First-principles data

Calculations on monoclinic Ga4Al4N5P3 [#6] (-0.75% strain applied along the [001] axis) with PBE yield a V/N of 14.3 Å³ per atom. Calculations on orthorhombic WMoO6 [#25] with PBEsol yield a V/N of 13.9 Å³ per atom. With GFN1-xTB (tight binding), we obtain for BAs [P63/mmc] (+4.5% uniaxial strain along [11-20], other dimensions held) a wavenumber of the lowest-lying optical phonon at the Brillouin zone centre (negative if imaginary) of -171.0 cm⁻¹. With LDA, we obtain for trigonal InAlN2 [#156] ((0001)-plane biaxial strain: -0.75%) a V/N of 12.5 Å³ per atom.